[rev-vdW-DF2] SiHCl3 adsorbed on Si-terminated NbSi2(10-12) precovered with 3.9 N(CH3)2 per nm², 1.53 nm² cell (remark: this method missed its lab check on clean surfaces; an adsorbed state may be short-lived): E_ads − E_ads(clean surface), positive if weaker = 0.00 eV
[r2SCAN+rVV10] 3-atom Nb cluster on bare β-Si₃N₄(0001), lowest heaped or upright form (remark: the surface is metastable, as it has a lower form): minimum Nb–Nb distance within the cluster = 2.27 angstrom, d_min to surface N = 2.00 angstrom, cluster charge by Bader (QTAIM) partitioning = 2.23 e, Σm_Hirshfeld over the cluster atoms (spin only) = 0.4 μ_B, cluster–substrate binding energy excluding the relaxation of the detached cluster (positive = bound) = 10.05 eV
[r2SCAN ΔSCF on r2SCAN+rVV10 geometries] clean (110) face of SnO₂ in the rutile structure, surface O atom (bonded to H and 2 Sn; level with the adsorbate-free surface's top heavy atom) beside reacted hexafluoroacetylacetone (enol) (split into C5HF6O2 (on Sn) and H (on O)), coverage 0.78 per nm² (remark: its lab check passed, but had no case like this; other products may be lower): O 1s core-level binding energy (CLBE, from the surface's pre-adsorption vacuum level, aligned to one measured peak) = 538.64 eV, ΔE_B(O 1s) relative to the substrate line = 1.70 eV, O 1s BE shift from the substrate line (initial-state part only) = 0.66 eV, final-state relaxation term in BE(O 1s) − BE(substrate O 1s) = 1.04 eV
[one-shot HSE06 on r2SCAN+rVV10 orbitals and geometries] free-standing (111) slab of monoclinic (P21/c) ZrO₂ with 6 cation layers, bare, doped with 2 Y for Zr and 1 O vacancy per 49 Å² cell, dopants in the outermost cation layer (remark: the same calculation in r2SCAN+rVV10 missed its lab check): Y segregation energy relative to the slab centre (negative if favourable) = -0.828 eV per Y
[HSE06 at r2SCAN's lattice] zircon-type ZrSiO₄, complex of N on the O site and P on the Si site, charge -2, Cs symmetry: phosphorus–nitrogen bond distance in the defect center = 1.570 angstrom
[DFT (PBEsol)] substitutional P on a Si site at the C54 TiSi₂(001)/Ta-terminated WC-type TaN(0001) coincidence interface, one solute atom per 1.38 nm², matched at 7:19 surface cells, rotated by 4.2°, TaN strained by -1.2% and -1.8%, with a the shortest axis and c the longest (remark: the same calculation in r2SCAN missed its lab check; an idealized interface, with no sites tried inside the TaN; the conductor would break within itself first): Rice-Wang strengthening energy per solute atom (positive = strengthening, negative = embrittling), solute remaining on the TiSi₂ surface = 0.51 eV
[RPBE] diffusion of the interstitial O in bulk NiSi2 (remark: the same calculation in r2SCAN missed its lab check): migration barrier E_m = 0.84 eV
[DD-RSH-CAM] Pb2ZrTiO6 (space group R3m), Re on Pb's site, on the 3a site with 9 O neighbours at a mean 2.77 Å (remark: this charge state isn't settled): shortest Re–O separation, defect charge -1 = 2.02 angstrom, Re off-site displacement, q = -1 = 1.45 angstrom, shortest Re–O separation, defect charge -3 = 2.11 angstrom, Re off-site displacement, q = -3 = 1.58 angstrom